{"compound": "Li₂UNbO₆", "space_group": "#14", "method": "r2SCAN+U shifted to the HSE06 gap", "RI (long-wavelength limit)": 2.15, "ε_∞": 4.63, "n(589 nm)": 2.22, "birefringence Δn at long wavelengths": 0.032, "birefringence at a wavelength of 589 nm": 0.037, "Abbe number (ν_d)": 24}